DFT results

Calculations on the reaction [C2H3O2]* + MoOF4 → F* + [C2H3O2]MoOF3* at a full inhibitor layer of acetic acid (bound by AcOH + OH* → C2H3O2* + H2O; 5.4 per nm²), less one molecule per cell, on amorphous Al2O3 with 7.2 OH per nm² (1.11 nm² cell, gas at 10 Pa) with transition-state theory on rev-vdW-DF2//r2SCAN+rVV10 (remark: not checked against measurements; an unconfirmed saddle; in the adsorbed product the ligand only bridges to the surface; one patch of a glass that a learned potential made; the product can fall back, so it assumes a further step that takes 1 s; the reference layer relaxed to a lower form; the slab has a lower form; with estimated vibrations) yield a log10(r_net / s⁻¹) per site at 250 °C, competing reactions neglected of -9.2, a log10(r_net / s⁻¹) per site at 400 °C, competing reactions neglected of -10.3 and a log10(r_net / s⁻¹) per site at 550 °C, competing reactions neglected of -11.0.
Calculations on an In atom (with a share of the trapped electrons; neighbours O at 2.16, 2.16, 2.21 and 2.28 Å; nearest metal In at 3.07 Å; 2.03 Å from the defect) at an O vacancy (charge 0; the missing O was bonded to 3 In and 1 Ga; nearest metals In at 1.8 Å, In at 2.0 Å, In at 2.2 Å, Ga at 2.4 Å and Ga at 3.3 Å) in non-crystalline InGaZnO4 with DFT-r2SCAN (remark: not checked against measurements; a learned potential made the glass; with the core hole its sign may differ) yield an initial-state In 1s core-level binding energy shift relative to the In average in the defect-free film of 0.25 eV and an In 1s binding energy shift in the initial-state approximation, relative to the same atom without the defect of 0.30 eV.
With harmonic transition-state theory on RPBE//rev-vdW-DF2, we obtain for the reaction cyclo[CH2CH2CH2CH2CH]* → cyclo[CH2CH2CH2CHCH]* + H* on N-terminated ε-TaN(10-11) a 200 °C forward rate constant, log10(k/s⁻¹) of 12.4, a 300 °C forward rate constant, log10(k/s⁻¹) of 12.6, a 400 °C forward rate constant, log10(k/s⁻¹) of 12.7 and a log10 of the backward rate constant in site⁻¹ s⁻¹ at 300 °C and unit coverages of 7.1.
Calculations on OH-for-Se substitution in a suspended 2H-MoSe2 monolayer with DFT-HSE06 (remark: not checked against measurements) yield a formation energy when neutral (from O2 gas, H2 gas and solid Se) of -0.32 eV.
Calculations on an N vacancy near the interface of Si4O5N2 on Si(001) (1.9 Å into the amorphous Si4O5N2 from interface 2, at a site bonded to 3 Si) with HISS (remark: one site in one model; shallow levels aren't counted; the defect moves or rebonds away from this site) yield a stable charge q for EV ≤ EF ≤ EC of Si of 1 e.
Calculations on the reaction Ni(iPr-amd)2* → Ni(CH3CH(CH2)NC(CH3)NCH(CH3)CH3)(iPr-amd)* + H* on Al/Ni-terminated NiAl(110) precovered with 7.3 CH3 per nm² (1.64 nm² cell, iPr-amd: N,N'-diisopropylacetamidinate) with harmonic transition-state theory on r2SCAN+rVV10//rev-vdW-DF2 (remark: the same calculation in rev-vdW-DF2 missed its lab check on clean surfaces' barriers; may be too fast, as any rise to the separated fragments isn't counted) yield a 200 °C forward rate constant, log10(k/s⁻¹) of -5.4, a 300 °C forward rate constant, log10(k/s⁻¹) of -2.3, a 400 °C forward rate constant, log10(k/s⁻¹) of -0.1 and a log10 of the reactive sticking coefficient at 300 °C, neglecting site blocking by the layer of -11.2.
With r2SCAN+rVV10, we obtain for one Nb atom on a free-standing 1H-MoS2 monolayer with an S tetravacancy, two adjacent sites vacant in both the top and bottom faces (remark: not checked against measurements; leaving the opening costs more; a lower state that displaces an atom of the sheet isn't counted) a barrier to cross the sheet from its most stable binding site of 2.22 eV.
Calculations on C_O in β-Ga2O3 (O site, CN = 3 (Ga), d_avg = 1.91 Å, M = 0 μB (q = +4), 1 μB (q = +3), metastable at q = +4) with DFT-HSE06 (remark: it has rearranged away from the named sites; one charge is never the lowest (negative U); an unsure charge correction; the host also self-traps holes; such energies were too low in their lab check) yield a vertical PL energy, valence band hole captured by the defect at q = +3 of 0.66 eV and a vertical photoionization energy for hole emission from charge state +4 of 3.69 eV.
With r2SCAN+rVV10, we obtain for t-phase (P42/nmc) HfO2 with Gd and Ge dopants on 12.5% and 6.25% of the cation sites and compensating vacancies on 3.12% of the O sublattice (0 GPa, Hf26Gd4Ge2O62 quasirandom supercell, single configuration) (remark: the tetragonal cell is distorted, and is tetragonal only on average) a density ρ of 9.943 g/cm³ and an effective polar phonon frequency ω_eff of 232 cm^-1.
With r2SCAN-D4//ωB97X-D3(BJ), we obtain for the gas-phase dissociative electron attachment e⁻ + TiCl3(NHMe) → TiCl2(NHMe)⁻ + Cl (remark: not checked against measurements) a 0 K thermochemical limit for the reaction of 3.38 eV.
With transition-state theory on rev-vdW-DF2//r2SCAN+rVV10, we obtain for the reaction [C2H5O]* + Ru(tmm)(CO)3 → [C2H5O]Ru(tmm)(CO)2* + CO (Ru(tmm)(CO)3 = tricarbonyl(trimethylenemethane)ruthenium) at a full inhibitor layer of ethanol (bound by EtOH + OH* → C2H5O* + H2O; 5.6 per nm²) on Cu2O(100) with 5.6 bridging OH per 100 Å² (model for the native oxide on copper) (in-plane cell area 1.43 nm², pressure of the gas 10 Pa) (remark: not checked against measurements; from a constrained structure, not a true saddle; with estimated vibrations) an Arrhenius activation energy of the surface reaction starting from the adsorbed state at 250 °C of 4.14 eV, a log10(k/s⁻¹) from the adsorbed state at 250 °C of -27.0 and a log10 of the reaction probability per impingement at T = 250 °C of -42.3.
Calculations on Ru_W in trigonal tungsten carbide (W2C) [P-31m] with DFT-r2SCAN yield a QTAIM atomic charge q(Ru) of 0.07 e, a local magnetic moment on Ru of 0.0 Bohr magnetons, a trace of the relaxation volume tensor of -0.9 Å³ and a d_min(Ru-C) of 2.04 Å.
Calculations on O_N in sinoite (Si2N2O) (charge -1, atom: O with 2 Si at 1.59 to 1.70 Å, part of the defect) with r2SCAN ΔSCF (remark: such values missed their lab check) yield an O 1s XPS chemical shift relative to the defect-free host of -1.88 eV, an O 1s BE shift due to initial-state effects, relative to the perfect lattice of -1.70 eV and a final-state relaxation contribution to the O 1s BE shift from the perfect-lattice value of -0.18 eV.
Calculations on coordination of the H3SiO4⁻ anion to [Cu(H3SiO4)(H2O)5]⁺ in water to yield neutral [Cu(H3SiO4)2(H2O)4] and release one H2O (ligand, in any protonation state: silicate) with PBE0-D3(BJ)/SMD//B3LYP-D4 with no outer waters (remark: the same calculation in ωB97M-V/SMD missed its lab check; the method's mean absolute error on like measurements is 8.8 log units) yield a common logarithm of the equilibrium binding constant at 25 °C of 9.1.
Calculations on interstitial Li in amorphous WO3 (charge state +1, EF at midgap, averaged over the lowest-energy site of each cell) with PBEsol on r2SCAN geometries (remark: not checked against measurements; a learned potential made the glass; the glass settled further in some cells) yield a heat of solution relative to bulk Li of -4.36 eV and an E_sol (ref. free Li atom) of -6.04 eV.
Calculations on interstitial N at the Σ5 (310)[001] symmetric tilt grain boundary in θ-CuAl2 (most stable interstitial site, one solute atom per 0.91 nm²) with DFT-r2SCAN (remark: not checked against measurements) yield a solute segregation energy from a bulk interstitial position in CuAl2 (negative for binding) of -0.18 eV.
With DFT-r2SCAN, we obtain for a Si_As-H_i pair in zincblende GaAs [F-43m] (charge state 0) (remark: such values missed their lab check; one k-point can split like atoms by about 0.3 eV) an initial-state As 3d core-level binding-energy shift relative to the perfect crystal, averaged over 2 atoms 3.7 Å from the defect center of 0.12 eV, an As 3d XPS binding energy shift from the pristine host (initial-state approximation, one atom 3.8 Å away from the defect center) of 0.13 eV, an initial-state As 3d core-level binding-energy shift relative to the perfect crystal, averaged over 4 atoms 4.0 Å from the defect center of -0.03 eV and an initial-state As 3d core-level binding-energy shift relative to the perfect crystal, averaged over 3 atoms 4.4 Å from the defect center of -0.08 eV.
Calculations on the etch step H2O2(g) → H2O (near the surface, with no covalent bond to it) + O (on its neighbour Ge and the site's own Si), with the surface's Ge-Si parted (the first reaction of H2O2 near the Si-Ge dimer bond of (*Ge)2(*GeH)SiH) on Si0.5Ge0.5(100)-(2×1), with one H on each dimer atom (four-coordinate silicon site, initial bond distances 1.49 Å to hydrogen and 2.38, 2.39 and 2.44 Å to germanium, 1.22 nm² cell) with r2SCAN+rVV10 (remark: not checked against measurements; one random arrangement of the alloy) yield an adsorption energy of the unreacted molecule (negative = exothermic) of -0.27 eV and an E(product) − E(separated reactants) of -4.25 eV.
With DFT (LDA), we obtain for a rutile cell of 8 TiO2 formula units with 1 Ti replaced with Sr and 2 H inserted interstitially (T = 0 K, single domain, strain fixed at the zero-stress geometry, most favorable configuration found, SG Cm, ideal rutile cell axes, a ≤ b) (remark: the same calculation in r2SCAN+rVV10 missed its lab check; the rutile cell is partly reconstructed; functionals disagree on how polar it is; one mode may be slightly unstable; undoped rutile TiO2 comes out much too soft) a minimum principal static relative permittivity of 25.1, an intermediate principal component of the diagonalized static dielectric tensor of 44.7 and a largest principal zero-frequency dielectric constant of 74.5.
Calculations on the gas-phase reaction GeH3(OiPr) → GeH3(OH) + propene with transition-state theory on ωB97M-V//PBE0-D3(BJ) (remark: not checked against measurements) yield a log10[k∞(200 °C)/s⁻¹] of -14.8, a log10[k∞(300 °C)/s⁻¹] of -9.8 and a log10[k∞(400 °C)/s⁻¹] of -6.3.
Calculations on a pair of neutral Ni and Mo atoms in vacuum (lowest state identified, spin-unrestricted SCF) with scalar-relativistic r2SCAN yield a ⟨S**2⟩ at r = 0.6 Å of 6.03, a ⟨S**2⟩ at r = 0.7 Å of 6.04, a ⟨S**2⟩ at r = 0.8 Å of 6.03, a ⟨S**2⟩ at r = 0.9 Å of 6.03, a ⟨S**2⟩ at r = 1 Å of 6.06 and a ⟨S**2⟩ at r = 1.1 Å of 6.12.
With DFT-r2SCAN, we obtain for an O atom (bonded to 3 Ga; 2.72 Å from the defect) at an O vacancy (charge 0; the missing O was bonded to 3 Ga; nearest metals Ga at 1.6 Å, Ga at 1.8 Å, Ga at 2.4 Å, Zn at 2.7 Å and Ga at 3.5 Å) in amorphous In-Ga-Zn oxide (In:Ga:Zn = 1:2:1) (remark: not checked against measurements; a learned potential made the glass; with the core hole its sign may differ) an initial-state O 1s core-level binding energy shift relative to the O average in the defect-free film of 0.38 eV and an O 1s binding energy shift in the initial-state approximation, relative to the same atom without the defect of 0.41 eV.
With DFT-HSE06, we obtain for near-interfacial V_O defect containing 2 added F atoms, a-HfO2 on a-InGa3Zn2O8 (2.0 Å deep in a-HfO2, measured from interface 1) (remark: one site in one model; this method missed its lab check) an isotropic HFCC (17O) of the atom with the largest spin population, charge state +1 of -48.1 MHz.
With PBE0-D3(BJ)//ωB97X-D3(BJ), we obtain for the gas-phase dissociative ionization e⁻ + AlMe(OAc) → Al(OAc)⁺ + CH3 + 2 e⁻ (remark: not checked against measurements) a 0 K thermochemical limit for the reaction of 9.75 eV.
Calculations on an adatom of copper on the C2/m-phase CuAl(100) surface terminated by both Al and Cu atoms (ideally truncated crystal, lowest-energy surface termination, cell angle beta of 125 degrees) with DFT-PBEsol (remark: the same calculation in r2SCAN missed its lab check on pure metals' adatoms; a lower path may exist; a lower form of the defect may exist; this ideal face wouldn't be stable in equilibrium) yield a hopping barrier across [0-10] of 1.24 eV and an E_f + Em, diffusion ⊥ [0-10], stoichiometric, 300 °C of 2.05 eV.
With transition-state theory on r2SCAN+rVV10, we obtain for tetrakis(dimethylamido)hafnium adsorbed on bare C54-phase TiSi2(001) (in-plane cell area 1.57 nm², pressure of the gas 10 Pa) (remark: not checked against measurements; the slab has a lower form) a log10 of the equilibrium fractional coverage by the intact molecule at 250 °C, ignoring reactions of 0.0.
With rev-vdW-DF2, we obtain for SiH2I(ads) → SiHI(ads) + H(ads) on Si-terminated NiSi2(111) (remark: this method missed its lab check) an intrinsic activation energy of the surface step, from the adsorbed reactant of 0.69 eV.
With a collision-limit estimate on CCSD(T)//PBE0-D3(BJ), we obtain for the gas-phase reaction WMeCl5 → WCl5 + Me (remark: not checked against measurements; spin-orbit coupling is treated only roughly) an upper bound on log10(k∞/s⁻¹) at 200 °C of 7.2, an upper bound on log10(k∞/s⁻¹) at 300 °C of 9.1 and an upper bound on log10(k∞/s⁻¹) at 400 °C of 10.3.
With r2SCAN+rVV10, we obtain for wurtzite Al0.75Sc0.25N with Y on 16.7% of the cation sites ((0001) film at +1% biaxial strain, one quasi-random Al28Sc12Y8N48 cell) (remark: not checked against measurements) an a-axis length of 3.385 Å and a c-axis lattice parameter of 4.991 Å.
Calculations on the aqueous cleavage of the Ge-Si bond of GeH(OH)2-SiH3 (a cluster model of SiGe) by OH⁻ (3 further explicit waters, etchant at 1 mol/L, associative path) with LC-ωPBE-D3(BJ)/SMD//B3LYP-D4 (remark: this method missed its lab check; ωB97M-V's barriers for Ge and SiGe are far above those from measured etch rates) yield a ΔG‡(25 °C, largest rise from reactants or any earlier minimum) of 97.9 kJ/mol and a lg(k/s⁻¹) per bond from Eyring theory at 25 °C and c(etchant) = 1 mol/L of -4.4.
Calculations on wurtzite-type AlN with lithium substituted on 4.17% and tantalum on 4.17% of the cation sites (0 GPa, Al44Li2Ta2N48 quasirandom supercell, single configuration) with DFT-HSE06 (remark: not checked against measurements) yield an a-axis length of 3.130 Å and a c-axis lattice parameter of 4.970 Å.
Calculations on the aqueous cleavage of the Si-N bond of SiH(OH)2-NHSiH3 (a cluster model of silicon nitride) by water (3 further explicit waters, in pure water, an alternative to the lowest path found, associative path) with ωB97M-V/C-PCM//B3LYP-D4 (remark: this method missed its lab check; ωB97M-V's Si-N barriers are far below those from measured etch rates) yield a ΔG‡(25 °C, largest rise from reactants or any earlier minimum) of 86.2 kJ/mol.